We ran PET-OMat-S (machine-learned potential) on ScTiZn4Al2 in P4/mmm and found that its lowest optical phonon at the zone centre (negative if imaginary) is -61.56 cm⁻¹.

We ran HISS on Nb2Ru in P-3m1 and found that its lowest optical phonon at the zone centre (negative if imaginary) is 195.4 cm⁻¹.

When SrNiZnGa in R3m (with the lattice vectors of SrAgZnGa) is calculated with MACE-MPA-0 (machine-learned potential), the lowest optical phonon at the zone centre (negative if imaginary) is 51.33 cm⁻¹.

We ran PBEsol on CaCuO2 in P4/mmm (+2% uniaxial strain along [100]) and found that its lowest optical phonon at the zone centre (negative if imaginary) is 99.47 cm⁻¹.

When ordered MgS0.5Te0.5 in P3m1 is calculated with PET-OMAD-S (machine-learned potential), the lowest optical phonon at the zone centre (negative if imaginary) is 56.49 cm⁻¹.

We ran PBEsol on Si2CN4 in Aea2 (-1% biaxial strain in the (001) plane) and found that its lowest optical phonon at the zone centre (negative if imaginary) is 71.65 cm⁻¹, its mean electronic relative permittivity is 3.566 and its long-wavelength refractive index (mean over directions) is 1.888.

We ran LDA on Bi3Sb2Se in P-3m1 and found that its lowest optical phonon at the zone centre (negative if imaginary) is 42.63 cm⁻¹.

We ran PBEsol on Cu2Ga2Al in P-3m1 and found that its lowest optical phonon at the zone centre (negative if imaginary) is 90.78 cm⁻¹.

When Ca2NI in P63/mmc (1.5 GPa) is calculated with r2SCAN, the lowest optical phonon at the zone centre (negative if imaginary) is 55.45 cm⁻¹, the mean electronic relative permittivity is 5.216, the long-wavelength refractive index (mean over directions) is 2.284 and the birefringence (extraordinary less ordinary index) is 0.012.

We ran HSE06+D3 on Pb2CdI6 in P-31m (under biaxial strain of -2.25% in the (0001) plane, other dimensions fixed) and found that its lowest optical phonon at the zone centre (negative if imaginary) is 16.89 cm⁻¹.

When ordered MgS0.2Se0.8 in I4/mmm (+0.75% biaxial strain parallel to (001)) is calculated with r2SCAN, the lowest optical phonon at the zone centre (negative if imaginary) is 69.73 cm⁻¹, the mean electronic relative permittivity is 5.577, the long-wavelength refractive index (mean over directions) is 2.362 and the birefringence (extraordinary less ordinary index) is -0.010.

When NiAs-type ScTe (uniaxially strained by +1% along [1-100]) is calculated with HSE06, the lowest optical phonon at the zone centre (negative if imaginary) is 120.9 cm⁻¹.

We ran PBEsol on ordered Zn0.5Cd0.5At2 in P2221 (shear strain of +5.4% between the [010] and [001] directions) and found that its lowest optical phonon at the zone centre (negative if imaginary) is 16.21 cm⁻¹.

We ran PET-OMat-S (machine-learned potential) on L21 CrCo2Al (+1% biaxial strain parallel to (001)) and found that its lowest optical phonon at the zone centre (negative if imaginary) is 217.6 cm⁻¹.

When Sn2SiGe3 in Imm2 is calculated with SevenNet-l3i5 (machine-learned potential), the lowest optical phonon at the zone centre (negative if imaginary) is 46.70 cm⁻¹.

We ran PBEsol on chalcopyrite CuAlS2 (uniaxially strained by +3% along [001]) and found that its lowest optical phonon at the zone centre (negative if imaginary) is 83.23 cm⁻¹, its mean electronic relative permittivity is 6.945, its long-wavelength refractive index (mean over directions) is 2.635 and its birefringence (extraordinary less ordinary index) is 0.033. In the lab, unstrained CuAlS2 (chalcopyrite, I-42d) shows a refractive index of 2.4.